crystal & symmetry & system & theory & ionization energy [eV] \\
\hline
rhombohedral rhodium(III) sulfide(0001) surface & R$\bar{3}$c & 10.6-Å-thick slab & HSEsol & 5.8 \\